Computed values

formula	system	functional	remark	result
polar Pca2₁ ZrO₂ with cation-site fractions of 12.5% Gd and 12.5% Ta	stress-free, one quasi-random Zr24Gd4Ta4O64 cell, lowest unconstrained path found for polarization reversal in 32 formula units	HSE06 on r²SCAN+rVV10 geometries	the saddle is unconfirmed; 4f levels left out	calculated energy band gap (at the transition state) 5.34 eV
gas-phase dissociative ionization e⁻ + GaMe2I → GaMeI + CH3⁺ + 2 e⁻	-	B2GP-PLYP-D3(BJ)//ωB97X-D3(BJ)	not checked against measurements	0 K thermochemical threshold energy 12.85 eV